According to r²SCAN+rVV10, an ultrathin sheet of triclinic HMnCl$_3$ (P-1) (1L) (remark: not the ground state) has a largest spin moment on one atom of 4.544 μB.
At the HSE06 level, a (0 1 0) slab of monoclinic RbCl$_2$F (Cm) (thickness t = 11.5 Å) shows a calculated band gap of 4.35 eV.